r²SCAN+rVV10 run on Ce-substituted ZrO2 with the tetragonal P42/nmc structure and an Ce cation fraction of 3.12%, zero stress, one Zr31CeO64 special quasirandom structure (SQS) finished: minimum pseudocubic lattice parameter = 5.093 Å, length of the middle pseudocubic axis = 5.093 Å, length of the longest pseudocubic cell edge = 5.209 Å
LDA run on vacancy-compensated N-doped ZrO2 (monoclinic, P21/c) with 3.12% N on anion sites and 1.56% vacancies on O sites, sharing the in-plane lattice of the polar phase's (001) film at +2% biaxial strain, in the orientation where its own energy is lowest, Zr32O61N2 computational cell (remark: not checked against measurements) finished: minimum pseudocubic lattice parameter = 5.116 Å, length of the middle pseudocubic axis = 5.120 Å, length of the longest pseudocubic cell edge = 5.312 Å
LDA run on Sc-Ta co-doped m-HfO2 (P21/c), 12.5 cat% Sc and 12.5 cat% Ta, zero stress, one Hf24Sc4Ta4O64 special quasirandom structure (SQS) (remark: not checked against measurements) finished: minimum pseudocubic lattice parameter = 5.024 Å, length of the middle pseudocubic axis = 5.121 Å, length of the longest pseudocubic cell edge = 5.190 Å
LDA run on charge-compensated Sc-doped tetragonal ZrO2 (P42/nmc) with Sc on 6.25% of cation sites and vacancies on 1.56% of O sites, 0% biaxial strain relative to the polar phase's (111) plane, lowest-energy orientation for this phase, one Zr30Sc2O63 SQS cell (remark: not checked against measurements) finished: minimum pseudocubic lattice parameter = 5.032 Å, length of the middle pseudocubic axis = 5.036 Å, length of the longest pseudocubic cell edge = 5.111 Å
r²SCAN+rVV10 run on charge-compensated Ba-doped tetragonal ZrO2 (P42/nmc) with Ba on 3.12% of cation sites and vacancies on 1.56% of O sites, +1% biaxial strain relative to the polar phase's (001) plane, lowest-energy orientation for this phase, one Zr31BaO63 SQS cell (remark: not checked against measurements; the tetragonal cell is distorted, and is tetragonal only on average) finished: minimum pseudocubic lattice parameter = 5.094 Å, length of the middle pseudocubic axis = 5.113 Å, length of the longest pseudocubic cell edge = 5.344 Å
GGA-PBEsol run on baddeleyite-type (P21/c) ZrO2 with 1.56% of O sites left empty and no charge compensation of the vacancies, sharing the in-plane lattice of the polar phase's (111) film at +2% biaxial strain, in the orientation where its own energy is lowest, Zr32O63 computational cell (remark: not checked against measurements) finished: minimum pseudocubic lattice parameter = 4.955 Å, length of the middle pseudocubic axis = 5.108 Å, length of the longest pseudocubic cell edge = 5.335 Å
r²SCAN+rVV10 run on Ce:HfO2 in the antipolar Pbca phase, 37.5 cation% Ce, zero stress, one Hf20Ce12O64 special quasirandom structure (SQS) finished: minimum pseudocubic lattice parameter = 5.194 Å, length of the middle pseudocubic axis = 5.208 Å, length of the longest pseudocubic cell edge = 5.328 Å
r²SCAN+rVV10 run on Gd-Nb co-doped m-ZrO2 (P21/c), 6.25 cat% Gd and 6.25 cat% Nb, zero stress, one Zr28Gd2Nb2O64 special quasirandom structure (SQS) (remark: not checked against measurements) finished: minimum pseudocubic lattice parameter = 5.135 Å, length of the middle pseudocubic axis = 5.247 Å, length of the longest pseudocubic cell edge = 5.292 Å
LDA run on Y/F co-doped ZrO2 (antipolar o-phase, Pbca, 12.5% Y on cation sites, 6.25% F on anion sites), zero stress, one Zr28Y4O60F4 special quasirandom structure (SQS) (remark: not checked against measurements) finished: minimum pseudocubic lattice parameter = 5.036 Å, length of the middle pseudocubic axis = 5.084 Å, length of the longest pseudocubic cell edge = 5.231 Å
LDA run on polar orthorhombic (Pca21) HfO2 with Ba on 3.12% of the cation sites and compensating vacancies on 1.56% of the O sites, -1% biaxial strain relative to the polar phase's (111) plane, lowest-energy orientation for this phase, one Hf31BaO63 SQS cell (remark: not checked against measurements) finished: minimum pseudocubic lattice parameter = 4.961 Å, length of the middle pseudocubic axis = 5.001 Å, length of the longest pseudocubic cell edge = 5.180 Å
LDA run on Gd+Ta co-substituted HfO2 with the tetragonal P42/nmc structure (cation-site fractions: 6.25% Gd, 6.25% Ta), zero stress, one Hf28Gd2Ta2O64 special quasirandom structure (SQS) (remark: not checked against measurements; the tetragonal cell is distorted, and is tetragonal only on average) finished: minimum pseudocubic lattice parameter = 5.052 Å, length of the middle pseudocubic axis = 5.053 Å, length of the longest pseudocubic cell edge = 5.080 Å
LDA run on non-polar orthorhombic (Pbcn) HfO2 with Al on 6.25% of the cation sites and compensating vacancies on 1.56% of the O sites, with the dopants filling adjacent cation planes in turn, normal to the polar phase's c axis, stress-free, Hf30Al2O63 cell (remark: not checked against measurements) finished: minimum pseudocubic lattice parameter = 4.866 Å, length of the middle pseudocubic axis = 5.120 Å, length of the longest pseudocubic cell edge = 5.607 Å
r²SCAN+rVV10 run on antipolar orthorhombic Pbca Hf0.5Zr0.5O2 with a gadolinium cation fraction of 6.25% and a compensating oxygen-vacancy concentration of 1.56% of O sites, -3% biaxial strain relative to the polar phase's (001) plane, lowest-energy orientation for this phase, one Hf15Zr15Gd2O63 SQS cell (remark: not checked against measurements) finished: minimum pseudocubic lattice parameter = 4.906 Å, length of the middle pseudocubic axis = 5.111 Å, length of the longest pseudocubic cell edge = 5.307 Å
r²SCAN run on Ge:Hf0.5Zr0.5O2 in the antipolar Pbca phase, 6.25 cation% Ge, +2% biaxial strain relative to the polar phase's (111) plane, lowest-energy orientation for this phase, one Hf15Zr15Ge2O64 SQS cell (remark: not checked against measurements) finished: minimum pseudocubic lattice parameter = 5.073 Å, length of the middle pseudocubic axis = 5.092 Å, length of the longest pseudocubic cell edge = 5.288 Å
r²SCAN run on P21/c HfO2 with 3.12% of the cations replaced by Ca, charge-balanced by O vacancies at 1.56% site concentration, +2% biaxial strain relative to the polar phase's (001) plane, lowest-energy orientation for this phase, one Hf31CaO63 SQS cell (remark: not checked against measurements) finished: minimum pseudocubic lattice parameter = 5.134 Å, length of the middle pseudocubic axis = 5.139 Å, length of the longest pseudocubic cell edge = 5.356 Å
GGA-PBEsol run on P21/c HfO2 with 6.25% of the cations replaced by Gd, charge-balanced by O vacancies at 1.56% site concentration, +1% biaxial strain relative to the polar phase's (111) plane, lowest-energy orientation for this phase, one Hf30Gd2O63 SQS cell (remark: not checked against measurements; the monoclinic phase is strongly distorted) finished: minimum pseudocubic lattice parameter = 5.087 Å, length of the middle pseudocubic axis = 5.195 Å, length of the longest pseudocubic cell edge = 5.420 Å